Calculated properties

1. dissociative electron attachment to gas-phase Si(CF3)Cl2 producing SiCl2⁻ and CF3: B2GP-PLYP-D3(BJ)//ωB97X-D3(BJ) (remark: not checked against measurements) thermodynamic threshold (T = 0 K) 0.52 eV
2. gas-phase silylation CoCp(CO)2 + SiH4 → Co(SiH3)(CO)2 + CpH: transition-state theory with Eckart tunneling on ωB97M-V//ωB97X-D3(BJ) (remark: not checked against measurements; needs a change of spin, so may be far slower) log10 of the HPL rate coefficient (cm³ molecule⁻¹ s⁻¹) on the triplet PES at 100 °C -35.6, log10 of the HPL rate coefficient (cm³ molecule⁻¹ s⁻¹) on the triplet PES at 200 °C -30.5, log10 of the HPL rate coefficient (cm³ molecule⁻¹ s⁻¹) on the triplet PES at 300 °C -27.2, log10 of the HPL rate coefficient (cm³ molecule⁻¹ s⁻¹) on the triplet PES at 400 °C -24.9
3. reaction AlCl* → Al* + Cl* on Al/Ni-terminated NiAl(110) precovered with 10.7 O per nm², surface cell area 0.94 nm²: harmonic transition-state theory on RPBE//rev-vdW-DF2 (remark: the surface itself rearranges; any barrier to entering the layer is left out; only an estimate, as no saddle converged) log10(sr) at 300 °C, with sr the reactive sticking coefficient without blocking by the layer 0.0
4. ZrCl4 + Zn(C2H5)2 → Zr(C2H5)Cl3 + Zn(C2H5)Cl (gas-phase ligand exchange): r²SCAN-D4//ωB97X-D3(BJ) (remark: not checked against measurements) ΔH of reaction at 298 K 21.5 kJ mol⁻¹
5. amorphous Si3N4 (NH2: 4.3 nm⁻², NH: 4.3 nm⁻²), surface N atom (bonded to 2 H and Si, and to Ga of the adsorbate; 0.9 Å below the adsorbate-free surface's top heavy atom) beside intact adsorbed GaMe3, θ = 0.86 nm⁻²: r²SCAN on r²SCAN+rVV10 geometries (remark: one small patch, and a learned potential made the glass; the surface is metastable, as it has a lower form) Bader effective charge of nitrogen in the ground state -1.57 e, Bader charge on core-ionised N, counting the hole's positive charge -1.45 e
6. melt-quenched amorphous InGaZnO4 (quench rate 270 K/ps), O atom (bonded to 1 In, 1 Ga and 1 Zn; 3.41 Å from the defect) at interstitial H (charge -1; as a hydroxyl; nearest metals Ga at 2.4 Å, In at 2.5 Å, Zn at 2.6 Å, In at 2.7 Å and Zn at 2.7 Å): HSE06 on r²SCAN geometries (remark: such values missed their lab check; a learned potential made the glass; it may ionize in a larger cell; metals trap two of the electrons, and in HSE06 such forms are almost never as stable as charge +1; includes a lasting rearrangement of the glass; the sign means little, as η is near 1) ¹⁷O QCC (C_Q) -3.42 MHz
7. gadolinium-doped wurtzite GaN (4.17% of cation sites), fully relaxed Ga46Gd2N48 supercell, one special quasi-random structure: PBEsol (remark: not checked against measurements) piezoelectrically stiffened longitudinal sound velocity along the c axis 7.54 km/s
8. diamond (C), Zn(i) defect, in the q = +2 charge state: PBEsol (remark: from a small supercell, whose images affect the defect strongly) radial distance R of the 4 nearest C atoms from Zn 1.74 Å, Zn–C bond-stretching stiffness for each of the 4 C atoms closest to Zn 29.2 eV/Å², 5th to 10th shortest Zn–C interatomic distance 1.92 Å, k_stretch(Zn–C) for the 5th–10th nearest C 13.4 eV/Å²